First-principles data

r2SCAN with HSE06 band edges run on a-HfO₂/crystalline Hf₃Ti interface, with 4.5 interfacial O atoms per nm² (remark: a learned potential made the glass; doubtful) finished: hole barrier = 4.405 eV
r2SCAN+rVV10 run on TiO₂(101) [I4₁/amd] deposited on ZrS₃(001) [P2₁/m] finished: work of separation = 0.29 J/m², shortest distance across = 3.08 Å, interface dipole = 0.28 eV